1. bare Cu(111) versus amorphous Al2O3 with 7.2 OH per nm², initial uptake of (cyclopentadienyl)trimethoxohafnium with no inhibitor, precursor at 10 Pa: transition-state theory on r2SCAN+rVV10 (no better than guessing on published processes) (remark: this method missed its lab check on sticking probabilities; first steps on ideal surfaces, not a film's selectivity; one patch of a glass that a learned potential made; the limits are for a further step that takes 1 s or no time; the slab has a lower form; this approach missed its lab check on selectivity) lower limit of log10 of the uptake rate on Cu(111) over that on Al2O3 (150 °C) -1.7, lower limit of log10 of the uptake rate on Cu(111) over that on Al2O3 (250 °C) -5.2, lower limit of log10 of the uptake rate on Cu(111) over that on Al2O3 (350 °C) -6.6, upper limit of log10 of the uptake rate on Cu(111) over that on Al2O3 (150 °C) -0.2, upper limit of log10 of the uptake rate on Cu(111) over that on Al2O3 (250 °C) -1.4, upper limit of log10 of the uptake rate on Cu(111) over that on Al2O3 (350 °C) -2.4